At the r2SCAN level, GaBAsSb (#24) shows a hole mass (harmonic mean over directions) of 0.154 m_e and a highest zone-centre vibration of the computed cell of 573.0 cm⁻¹. According to PBEsol, Y2VPO8 (#119) (remark: doubtful) has a hole mass (harmonic mean over directions) of 4.384 m_e. According to PET-OMat-S (machine-learned potential), Rb2NaInCl4 (#10) has a formation energy of -1.74 eV per atom. At the PBEsol level, TlCu3O2 (#164) (remark: doubtful: it relaxed to a cell whose proportions differ from the given one's by over 8%) shows a volume of 15.2 Å³ per atom.